DFT-PBEsol predicts that Au_{Ni}-V_{Ni} in nickel (Fm-3m) (in the lowest form on its migration path) has a solute local moment of 0.0 Bohr magnetons and a change in total magnetic moment due to the defect of -1.4 Bohr magnetons.